{"formula": "diamond cubic Si", "sg": "Fd-3m", "case": "Ge on Si's site next to interstitial Fe, charge +1, spin 3/2, about Cs symmetry, nucleus: Si with 3 Si at 2.35 Å and 1 Ge at 2.39 Å, 4.62 Å from the atom with the most spin", "xc": "HSE06 hybrid DFT", "remark": "the isotropic part lacks core polarization", "smallest-magnitude principal value of the ²⁹Si hyperfine tensor [MHz]": -2.45, "median-magnitude eigenvalue of A(²⁹Si) [MHz]": -2.54, "largest-magnitude principal value of the ²⁹Si hyperfine tensor [MHz]": -3.74}
{"formula": "3C-SiC", "sg": "F-43m", "case": "Vac(C)–Vac(Si), 3C polytype, charge +1, spin 3/2, about C3v symmetry, nucleus: Si with 4 C at 1.88 to 1.89 Å, 4.61 Å from the atom with the most spin, mean of 3 alike", "xc": "HSE06 hybrid DFT", "remark": "a state with opposed spins is lower; not HSE06's ground state; the isotropic part lacks core polarization", "smallest-magnitude principal value of the ²⁹Si hyperfine tensor [MHz]": -1.80, "median-magnitude eigenvalue of A(²⁹Si) [MHz]": -1.86, "largest-magnitude principal value of the ²⁹Si hyperfine tensor [MHz]": -3.13}